First-principles data

At the r2SCAN+rVV10 level, wurtzite AlN doped with 16.7% Cr on the cation sites (stress-free, one quasi-random Al40Cr8N48 cell, single domain) (remark: this method missed its lab check; the gap is narrow, which makes responses unsure; uncertain, as one strain is very soft) shows a d33 of 8.9 pm/V, a d31 of -3.3 pm/V and a d15 of -1.5 pm/V. At the r2SCAN+rVV10 level, the reaction O-Zr(NEtMe)3* + H2O → O-Zr(NEtMe)2(OH)* + HNEtMe (co-reactant's ligand exchange; following O-H* + Zr(NEtMe)4 → O-Zr(NEtMe)3* + HNEtMe; the grafted Zr is bonded to one O and one OH of the surface) on OH-covered a-InGaZnO₄ with 6.9 OH nm⁻² (1.16 nm² cell) (remark: one patch of a glass that a learned potential made) shows a zero-point correction to Ea from the adsorbed state of -0.07 eV, a zero-point vibrational energy (ZPVE) correction to the TS energy, relative to the separated reactants of 0.04 eV, a ΔZPE_ads before reaction of 0.11 eV and a ΔZPE of reaction (separated reactants → separated products) of 0.15 eV. At the r2SCAN-D4/SMD//B3LYP-D4 with no outer waters and a literature proton hydration energy level, the ionization of [MoOF₄(HF)] in water to its conjugate base [MoOF₅]⁻ and H⁺ (remark: the same calculation in ωB97M-V/SMD missed its lab check; the method's mean absolute error on like measurements is 4.0 log units) shows a negative base-10 logarithm of the acid dissociation constant at 25 °C of -12.6. According to transition-state theory on optB88-vdW//r2SCAN+rVV10, the reaction Hf(NEtMe)4 → Hf(NEtMe)3* + NEtMe* (Hf(NEtMe)4 = tetrakis(ethylmethylamido)hafnium) at a full inhibitor layer of aniline (bound by aniline → C6H6N* + ½ H2; 1.9 per nm²) on bare Ru(0001) (1.57 nm² cell, gas at 10 Pa) (remark: not checked against measurements; the product can fall back, so it assumes a further step that takes 1 s; with estimated vibrations) has a log10 of net reaction events per site per second at 150 °C, disregarding competing reactions of -11.8, a log10 of net reaction events per site per second at 250 °C, disregarding competing reactions of -10.9 and a log10 of net reaction events per site per second at 350 °C, disregarding competing reactions of -11.3. According to PBEsol (partly with r2SCAN force constants) + T-matrix and Boltzmann transport, gallium-site yttrium in wurtzite GaN (neutral, 1e20 defects/cm³) (remark: the same calculation in r2SCAN missed its lab check; from a small supercell, whose images affect the defect strongly) has a mean phonon-defect scattering rate τ⁻¹ at 1 THz from the force-constant perturbation VK alone of 0.18 ns⁻¹, a mean phonon-defect scattering rate τ⁻¹ at 1.5 THz from the force-constant perturbation VK alone of 1.0 ns⁻¹, a mean phonon-defect scattering rate τ⁻¹ at 2 THz from the force-constant perturbation VK alone of 4.0 ns⁻¹, a mean phonon-defect scattering rate τ⁻¹ at 3 THz from the force-constant perturbation VK alone of 55 ns⁻¹, a mean phonon-defect scattering rate τ⁻¹ at 4 THz from the force-constant perturbation VK alone of 73 ns⁻¹ and a mean phonon-defect scattering rate τ⁻¹ at 6 THz from the force-constant perturbation VK alone of 18 ns⁻¹. According to r2SCAN ΔSCF on r2SCAN+rVV10 geometries, a Hf atom (in C8H13HfO; bonded to O and 6 C, and to O of the surface) of the adsorbed product of the step O-H* + Hf(MeCp)2Me(OMe) → O-Hf(MeCp)Me(OMe)* + MeCpH on (101) face of alpha-cristobalite SiO₂ carrying 4.9 hydroxyls per square nanometre as single silanols (coverage 0.61 per nm²) (remark: its lab check passed, but had no case like this; its calibration, in a metal, may not carry over; the product may have lower forms; less sure for a transition metal in a compound) has a Hf 4f7/2 core-electron binding energy (CEBE) from the adsorbate-free substrate's vacuum level on a scale anchored to one measured line of 21.54 eV. According to DFT-r2SCAN, 1/2[11̄1](110) slip in MoSi₂ (space group I4/mmm) (between atomic planes 2.28 Å apart, under 2% compressive biaxial strain in the plane) (remark: not checked against measurements) has an unstable stacking fault energy γ_usf with in-plane relaxation also allowed of 2333 mJ/m² and a fractional slip displacement at the energy maximum, with lateral as well as normal relaxation of 0.72. According to optB88-vdW//rev-vdW-DF2, the C2 adsorbate on the Ni/Si-terminated NiSi(111) slab with a pre-existing Si adlayer of 13.0 atoms nm⁻² (1.16 nm² cell) (remark: the same calculation in rev-vdW-DF2 missed its lab check on clean surfaces; the surface itself rearranges) has an E_form using CH₄ gas and H₂ gas as references of 4.11 eV and a change in adsorption energy relative to the clean surface (positive = weaker binding) of 0.54 eV. According to HSE06 on r2SCAN geometries, an O atom (bonded to 1 In and 2 Zn; 3.11 Å from the defect) at an O vacancy holding one H (charge +1; as H on metal; the missing O was bonded to 1 In and 3 Zn; nearest metals Zn at 1.8 Å, In at 2.1 Å, Zn at 2.3 Å, Zn at 2.5 Å and Zn at 3.6 Å) in amorphous InGaZnO_x (In/Ga/Zn molar ratio 1/1/2) (remark: such values missed their lab check; a learned potential made the glass) has a NQCC C_Q for ¹⁷O of 5.10 MHz. According to LAK on r2SCAN geometries, an O atom (bonded to 1 In, 1 Ga and 1 Zn; 2.32 Å from the defect) at an O vacancy (charge +2; the missing O was bonded to 2 Ga and 1 Zn; nearest metals Ga at 1.8 Å, Zn at 2.0 Å, Ga at 2.7 Å, Zn at 3.0 Å and Zn at 3.5 Å) in amorphous InGaZnO_x (In/Ga/Zn molar ratio 1/3/6) (remark: such values missed their lab check; a learned potential made the glass; includes a lasting rearrangement of the glass) has a NQCC C_Q for ¹⁷O of 4.51 MHz. At the transition-state theory on HSE06-D3(BJ)//r2SCAN+rVV10 level, the reaction [C4H9S]* + Hf(NMe2)4 → NMe2* + [C4H9S]Hf(NMe2)3 (Hf(NMe2)4 = tetrakis(dimethylamido)hafnium) at a full inhibitor layer of butanethiol (bound by BuSH + OH* → C4H9S* + H2O; 3.0 per nm²) on hydroxylated monoclinic ZrO2(-111), with 4.5 bridging OH per nm² (1.33 nm² cell, gas at 10 Pa) (remark: not checked against measurements; no saddle was found; the products lie above the transition state; with estimated vibrations) shows a log10 of the reactive sticking probability at 250 °C of -8.4. At the RPBE on r2SCAN geometries level, slip by 1/2[1-11] on (110) in RuSi (space group Pm-3m) (remark: not checked against measurements) shows a generalized stacking fault energy (GSFE) at the end of the slip path, relaxed only normal to the fault plane of 1343 mJ/m². At the LAK on r2SCAN geometries level, an O atom (bonded to 1 In, 1 Ga and 1 Zn; 2.94 Å from the defect) at an O vacancy holding one H (charge -1; as H on metal; the missing O was bonded to 3 Ga; nearest metals Ga at 1.4 Å, In at 2.1 Å, Zn at 2.4 Å, Ga at 3.3 Å and Ga at 3.4 Å) in amorphous In-Ga-Zn oxide (In:Ga:Zn = 1:3:2) (remark: such values missed their lab check; a learned potential made the glass; metals trap two of the electrons, and in HSE06 such forms are almost never as stable as charge +1) shows a NQCC C_Q for ¹⁷O of 4.70 MHz. According to scalar-relativistic r2SCAN, an isolated neutral Si–Tc atom pair (lowest electronic state found, head-on collision, by centre-of-mass energy) (remark: not checked against measurements) has a classical turning point at 300 eV of 0.761 angstrom, a classical turning point at 1000 eV of 0.522 angstrom and a classical turning point at 3000 eV of 0.3518 angstrom. At the transition-state theory on optB88-vdW//r2SCAN+rVV10 level, the reaction [C4H9S]* + MoOCl4 → Cl* + [C4H9S]MoOCl3* at a full inhibitor layer of butanethiol (bound by BuSH → C4H9S* + ½ H2; 5.6 per nm²), less one molecule per cell, on TiN (100), bare (1.78 nm² cell, gas at 10 Pa) (remark: not checked against measurements; from a constrained structure, not a true saddle; in the adsorbed product the ligand only bridges to the surface; other bonds change too; the adsorbed precursor is ionized, so this holds only at about one per cell; the product can fall back, so it assumes a further step that takes 1 s; the reference layer relaxed to a lower form; the top may be a constrained point on the way into the layer; with estimated vibrations) shows a log10 of net reaction events per site per second at 250 °C, disregarding competing reactions of -1.7, a log10 of net reaction events per site per second at 400 °C, disregarding competing reactions of -4.6 and a log10 of net reaction events per site per second at 550 °C, disregarding competing reactions of -6.3. According to HISS, a monovacancy in C (space group Fd3̄m) (net spin 0 μB at charge 0 and 1 μB at charge -1, in a metastable form at charge -1) (remark: the spin is unsure; may be a broken-symmetry spin state; this method missed its lab check) has a trap level Et − Ev (0/-1) of 3.04 eV and a trap depth Ec − Et (0/-1) of 2.98 eV.